First-principles data

La2NiPd [P4/mmm] by PBEsol => ρλ product along [001] 10.62 10⁻¹⁶ Ω m²
CaLa2SnO [P4/mmm] by r2SCAN => ρλ product along [001] 14.49 10⁻¹⁶ Ω m²
CaLaZn$_2$As$_2$ [P-3m1] by PBEsol => ρλ product along [001] 17.62 10⁻¹⁶ Ω m², Voigt-Reuss-Hill Poisson ratio ν$_{VRH}$ 0.225, polycrystalline longitudinal sound velocity 4.425 km s⁻¹, v$_t$ (polycrystal) 2.637 km s⁻¹, θ$_D$ from the mean sound velocity 311.9 K
Y$_3$SbTe$_2$ [P-3m1], same cell size and shape as In$_3$SbTe$_2$ by PBEsol => ρλ product along [001] 16.25 10⁻¹⁶ Ω m²
MgZr$_3$Ti$_2$ [P4/mmm] by r2SCAN => ρλ product along [001] 26.43 10⁻¹⁶ Ω m²
LaIn2Ge2 [P-3m1] by PBEsol => ρλ product along [001] 73.85 10⁻¹⁶ Ω m²
SrZn$_2$GeP [I4mm] by r2SCAN => ρλ product along [001] 245.0 10⁻¹⁶ Ω m²
ThCr2Si2-type BaRu2As2 [I4/mmm] by r2SCAN => ρλ product along [001] 38.07 10⁻¹⁶ Ω m²